{"compound": "Cs5H4Br(010)", "space_group": "No. 12", "system": "film thickness 9.1 Å", "method": "DFT-HSE06", "electron affinity χ [eV]": 0.71}